[HSE06 hybrid DFT] monoclinic Bi2CuFe3Sb2Te4 in Pm, SL with (m, n) = (1, 1) (remark: not the ground state; doubtful: it includes the strain energy of another functional's geometry): ΔHf = 0.02 eV per atom
[HSE06+D3] monoclinic lutetium tantalum sulfide LuTaS4 in P2/m: atomic volume = 22.9 Å³/atom